When the (101) surface of tetragonal CoAg2Cu2 [I4/mmm] (8.1 Å film) is calculated with r²SCAN, the net magnetic moment is 0.39 μB per atom.

When the (100) surface of monoclinic Ti2Te3 [C2/m] (6.0 Å film) is calculated with r²SCAN, the surface energy is 0.10 J/m².

We ran r²SCAN on a Bi-for-Cd substitution (BiCd) (site 1 of 3) in monoclinic Cd2ZnTe3 [C2] (8.33% Bi) and found that its lattice constant a is 14.44 Å, its lattice constant b is 6.379 Å, its lattice constant c is 9.196 Å, its mean distance from the doped site to its 4 nearest neighbours is 3.116 Å and its change in volume per atom is 1.261 %.

We ran HSE06 on a P-for-S substitution (PS) (site 3 of 3) in monoclinic Sc6GeS5 [C2/m] (1 in 20) and found that its density of states within about 0.4 eV of the Fermi level is 0.349 states/eV per atom.